DFT results

Cd8TeSe7 (P3m1) was studied in r²SCAN (remark: doubtful: it includes the strain energy of another functional's geometry), where its energy relative to the composition-weighted average of CdTe and CdSe in their P63mc forms equals 6.022 meV atom⁻¹.